Relaxed structures from a DFT study of Al(C2H5)3 adsorbed on Al-terminated θ-CuAl2(001) precovered with 4.1 C2H5 per nm²

They can include metastable forms and reference structures, such as a clean host or a free molecule. Learned potentials proposed many of the starting structures, and made any amorphous part.

A slab (Al64C12Cu24H30), relaxed in rev-vdW-DF2 with the first 48 atoms held:
130
Lattice="12.0884 0 0 0 12.0884 0 0 0 25" pbc="T T F"
Al 3.979 0.957 6
Al 10.023 0.957 6
Al 0.957 2.065 6
Al 7.001 2.065 6
Al 5.088 3.979 6
Al 11.132 3.979 6
Al 2.065 5.088 6
Al 8.11 5.088 6
Al 3.979 7.001 6
Al 10.023 7.001 6
Al 0.957 8.11 6
Al 7.001 8.11 6
Al 5.088 10.023 6
Al 11.132 10.023 6
Al 2.065 11.132 6
Al 8.11 11.132 6
Cu 0 0 7.218
Cu 6.044 0 7.218
Cu 3.022 3.022 7.218
Cu 9.066 3.022 7.218
Cu 0 6.044 7.218
Cu 6.044 6.044 7.218
Cu 3.022 9.066 7.218
Cu 9.066 9.066 7.218
Al 2.065 0.957 8.435
Al 8.11 0.957 8.435
Al 5.088 2.065 8.435
Al 11.132 2.065 8.435
Al 0.957 3.979 8.435
Al 7.001 3.979 8.435
Al 3.979 5.088 8.435
Al 10.023 5.088 8.435
Al 2.065 7.001 8.435
Al 8.11 7.001 8.435
Al 5.088 8.11 8.435
Al 11.132 8.11 8.435
Al 0.957 10.023 8.435
Al 7.001 10.023 8.435
Al 3.979 11.132 8.435
Al 10.023 11.132 8.435
Cu 0 0 9.653
Cu 6.044 0 9.653
Cu 3.022 3.022 9.653
Cu 9.066 3.022 9.653
Cu 0 6.044 9.653
Cu 6.044 6.044 9.653
Cu 3.022 9.066 9.653
Cu 9.066 9.066 9.653
Al 9.972 0.935 10.745
Al 0.903 2.102 10.752
Al 5.127 3.944 10.767
Al 11.064 4.022 10.841
Al 2.111 5.138 10.767
Al 0.929 8.132 10.767
Al 7.034 8.077 10.816
Al 5.123 9.98 10.761
Al 11.113 10.023 10.818
Al 8.089 11.131 10.807
Al 4.001 0.95 10.858
Al 7.039 2.035 10.872
Al 8.109 5.118 10.889
Al 4.022 7.04 10.893
Al 9.996 7 10.886
Al 2.062 11.106 10.857
Cu 3.066 2.985 12.099
Cu 12.022 6.019 12.149
Cu 3.02 9.056 12.131
Cu 9.059 9.069 12.149
Cu 0.004 12.015 12.116
Cu 6.069 0.06 12.176
Cu 9.041 3.061 12.165
Cu 6.042 6.078 12.166
Al 2.086 0.904 12.998
Al 11.142 1.96 13.038
Al 6.755 3.817 13.01
Al 0.996 3.874 12.994
Al 11.344 8.317 13.013
Al 6.799 9.947 13.025
Al 3.981 11.128 13.043
Al 9.813 11.346 13.002
Al 3.923 5.075 13.079
Al 2.041 6.954 13.056
Al 7.684 7.422 13.469
Al 7.922 1.205 13.568
Al 4.843 1.883 13.593
Al 10.512 4.556 13.594
Al 4.826 7.969 13.566
Al 1.182 10.181 13.561
C 8.007 7.068 15.404
H 8.314 6.02 15.538
C 4.401 7.937 15.542
H 2.278 1.384 15.597
C 8.011 1.353 15.576
C 4.447 1.746 15.573
C 10.488 4.718 15.595
H 3.304 7.858 15.647
C 1.254 10.428 15.562
H 2.727 3.095 15.736
H 9.981 8.004 15.656
H 11.973 0.041 15.766
H 9.023 1.757 15.77
H 10.464 5.789 15.849
H 4.736 0.736 15.914
H 0.553 4.475 15.947
H 7.005 7.138 15.861
H 4.498 10.105 15.859
H 11.171 10.55 15.851
H 2.157 10.985 15.863
C 3.027 2.076 16.032
H 7.301 2.107 15.952
H 9.543 4.282 15.962
H 4.811 7.013 15.987
H 8.625 9.069 16.037
H 1.367 9.409 15.98
H 8.568 11.364 15.967
H 5.155 2.443 16.056
H 11.721 2.97 16.111
C 8.972 8.026 16.106
C 0 11.095 16.135
H 6.83 11.679 16.13
H 6.005 9.259 16.249
C 7.828 0.021 16.307
C 11.681 4.056 16.295
C 4.907 9.173 16.292
H 2.913 2.005 17.127
H 9.089 7.787 17.177
H 0.019 11.142 17.238
H 7.95 0.122 17.399
H 11.642 4.207 17.387
H 4.617 9.164 17.357

A slab (Al64C12Cu24H30), relaxed in rev-vdW-DF2 with the first 48 atoms held:
130
Lattice="12.0884 0 0 0 12.0884 0 0 0 25" pbc="T T F"
Al 3.979 0.957 6
Al 10.023 0.957 6
Al 0.957 2.065 6
Al 7.001 2.065 6
Al 5.088 3.979 6
Al 11.132 3.979 6
Al 2.065 5.088 6
Al 8.11 5.088 6
Al 3.979 7.001 6
Al 10.023 7.001 6
Al 0.957 8.11 6
Al 7.001 8.11 6
Al 5.088 10.023 6
Al 11.132 10.023 6
Al 2.065 11.132 6
Al 8.11 11.132 6
Cu 0 0 7.218
Cu 6.044 0 7.218
Cu 3.022 3.022 7.218
Cu 9.066 3.022 7.218
Cu 0 6.044 7.218
Cu 6.044 6.044 7.218
Cu 3.022 9.066 7.218
Cu 9.066 9.066 7.218
Al 2.065 0.957 8.435
Al 8.11 0.957 8.435
Al 5.088 2.065 8.435
Al 11.132 2.065 8.435
Al 0.957 3.979 8.435
Al 7.001 3.979 8.435
Al 3.979 5.088 8.435
Al 10.023 5.088 8.435
Al 2.065 7.001 8.435
Al 8.11 7.001 8.435
Al 5.088 8.11 8.435
Al 11.132 8.11 8.435
Al 0.957 10.023 8.435
Al 7.001 10.023 8.435
Al 3.979 11.132 8.435
Al 10.023 11.132 8.435
Cu 0 0 9.653
Cu 6.044 0 9.653
Cu 3.022 3.022 9.653
Cu 9.066 3.022 9.653
Cu 0 6.044 9.653
Cu 6.044 6.044 9.653
Cu 3.022 9.066 9.653
Cu 9.066 9.066 9.653
Al 3.95 0.915 10.747
Al 3.949 6.959 10.747
Al 0.938 2.053 10.811
Al 11.117 3.964 10.813
Al 2.049 5.062 10.814
Al 8.148 5.134 10.762
Al 0.938 8.098 10.811
Al 11.117 10.009 10.814
Al 2.049 11.106 10.814
Al 8.148 11.178 10.762
Al 10.056 0.999 10.865
Al 7.016 2.049 10.874
Al 5.07 3.989 10.859
Al 10.055 7.043 10.865
Al 7.016 8.093 10.874
Al 5.07 10.034 10.859
Cu 2.994 3.037 12.132
Cu 6.041 6.042 12.132
Cu 12.074 6.036 12.14
Cu 2.994 9.08 12.132
Cu 6.04 12.086 12.132
Cu 12.074 12.081 12.141
Cu 9.083 2.978 12.189
Cu 9.083 9.023 12.189
Al 2.252 0.755 12.999
Al 5.064 2.066 13.037
Al 0.749 3.781 13.034
Al 6.97 3.964 13.039
Al 9.811 5.242 13.021
Al 2.251 6.799 12.998
Al 5.065 8.11 13.036
Al 0.749 9.825 13.034
Al 6.971 10.008 13.04
Al 9.81 11.287 13.021
Al 7.867 1.136 13.592
Al 10.957 1.835 13.58
Al 4.171 4.897 13.562
Al 7.867 7.18 13.591
Al 10.957 7.878 13.581
Al 4.171 10.939 13.563
C 7.453 1.315 15.563
C 11.073 1.602 15.584
C 4.279 4.714 15.569
C 7.454 7.358 15.562
C 11.073 7.642 15.584
C 4.279 10.749 15.57
H 6.407 0.989 15.705
H 1.169 1.363 15.656
H 0.269 5.867 15.675
H 6.409 7.03 15.705
H 1.168 7.398 15.658
H 0.273 11.919 15.678
H 4.414 2.535 15.796
H 7.007 3.449 15.758
H 4.449 8.572 15.789
H 7.007 9.491 15.759
H 2.758 3.164 15.865
H 5.312 4.929 15.892
H 2.783 9.175 15.863
H 5.309 10.98 15.894
C 0.253 0.873 16.037
H 10.184 1.081 15.972
H 11.053 2.623 16.006
H 3.659 5.541 15.963
C 0.251 6.91 16.037
H 10.183 7.123 15.972
H 11.055 8.663 16.008
H 3.646 11.565 15.966
H 8.071 0.552 16.07
H 8.7 3.044 16.09
H 8.074 6.595 16.069
H 8.701 9.087 16.09
C 3.822 9.41 16.15
C 7.667 2.685 16.21
C 3.8 3.383 16.153
C 7.668 8.727 16.21
H 0.344 0.845 17.137
H 0.341 6.878 17.136
H 7.442 2.677 17.291
H 3.848 3.369 17.255
H 7.444 8.719 17.291
H 3.873 9.391 17.252

A slab (Al64C12Cu24H30), relaxed in rev-vdW-DF2 with the first 48 atoms held:
130
Lattice="12.0884 0 0 0 12.0884 0 0 0 25" pbc="T T F"
Al 3.979 0.957 6
Al 10.023 0.957 6
Al 0.957 2.065 6
Al 7.001 2.065 6
Al 5.088 3.979 6
Al 11.132 3.979 6
Al 2.065 5.088 6
Al 8.11 5.088 6
Al 3.979 7.001 6
Al 10.023 7.001 6
Al 0.957 8.11 6
Al 7.001 8.11 6
Al 5.088 10.023 6
Al 11.132 10.023 6
Al 2.065 11.132 6
Al 8.11 11.132 6
Cu 0 0 7.218
Cu 6.044 0 7.218
Cu 3.022 3.022 7.218
Cu 9.066 3.022 7.218
Cu 0 6.044 7.218
Cu 6.044 6.044 7.218
Cu 3.022 9.066 7.218
Cu 9.066 9.066 7.218
Al 2.065 0.957 8.435
Al 8.11 0.957 8.435
Al 5.088 2.065 8.435
Al 11.132 2.065 8.435
Al 0.957 3.979 8.435
Al 7.001 3.979 8.435
Al 3.979 5.088 8.435
Al 10.023 5.088 8.435
Al 2.065 7.001 8.435
Al 8.11 7.001 8.435
Al 5.088 8.11 8.435
Al 11.132 8.11 8.435
Al 0.957 10.023 8.435
Al 7.001 10.023 8.435
Al 3.979 11.132 8.435
Al 10.023 11.132 8.435
Cu 0 0 9.653
Cu 6.044 0 9.653
Cu 3.022 3.022 9.653
Cu 9.066 3.022 9.653
Cu 0 6.044 9.653
Cu 6.044 6.044 9.653
Cu 3.022 9.066 9.653
Cu 9.066 9.066 9.653
Al 3.952 0.917 10.747
Al 0.944 2.05 10.807
Al 11.121 3.956 10.811
Al 2.051 5.062 10.811
Al 8.147 5.135 10.752
Al 3.95 6.96 10.756
Al 0.937 8.093 10.812
Al 11.118 10.011 10.801
Al 2.052 11.107 10.819
Al 8.15 11.181 10.761
Al 10.058 1 10.864
Al 7.016 2.048 10.875
Al 5.075 3.992 10.86
Al 10.057 7.044 10.858
Al 7.02 8.096 10.875
Al 5.069 10.033 10.86
Cu 3.003 3.041 12.131
Cu 6.051 6.048 12.138
Cu 12.072 6.019 12.134
Cu 2.986 9.073 12.135
Cu 6.038 12.085 12.134
Cu 12.079 12.081 12.14
Cu 9.085 2.975 12.188
Cu 9.097 9.025 12.191
Al 2.254 0.767 12.999
Al 5.069 2.068 13.039
Al 0.757 3.772 13.029
Al 6.978 3.966 13.041
Al 9.792 5.245 12.996
Al 2.242 6.79 13.011
Al 5.072 8.117 13.036
Al 0.718 9.815 13.024
Al 6.98 10.015 13.038
Al 9.821 11.287 13.021
Al 7.87 1.131 13.589
Al 10.961 1.836 13.579
Al 4.182 4.898 13.564
Al 7.878 7.203 13.601
Al 10.973 7.828 13.599
Al 4.159 10.933 13.558
C 7.461 1.309 15.56
C 11.076 1.612 15.583
C 4.303 4.721 15.57
H 12.04 5.528 15.634
C 7.551 7.408 15.584
C 11.138 7.524 15.59
C 4.21 10.723 15.565
H 6.416 0.981 15.705
H 1.174 1.399 15.652
H 0.297 11.944 15.683
H 4.412 2.541 15.8
H 7.016 3.442 15.755
H 6.565 6.957 15.8
H 12.076 8.05 15.849
H 4.487 8.555 15.78
H 2.791 9.067 15.793
H 6.825 9.465 15.772
H 2.765 3.192 15.881
H 5.341 4.923 15.885
H 10.28 5.52 15.858
H 8.581 9.316 15.949
H 5.214 11.006 15.927
H 3.522 11.5 15.946
C 0.266 0.9 16.037
H 10.194 1.081 15.972
H 11.043 2.635 16.002
H 3.697 5.557 15.965
H 8.082 0.547 16.066
H 8.709 3.038 16.087
C 11.203 6.081 16.094
H 8.292 6.753 16.075
H 10.334 8.078 16.102
C 3.804 9.356 16.121
C 7.676 2.679 16.207
C 3.812 3.398 16.16
C 7.624 8.818 16.175
H 0.359 0.879 17.137
H 11.339 6.028 17.189
H 3.815 9.332 17.224
H 7.452 2.672 17.288
H 3.868 3.384 17.262
H 7.506 8.819 17.273
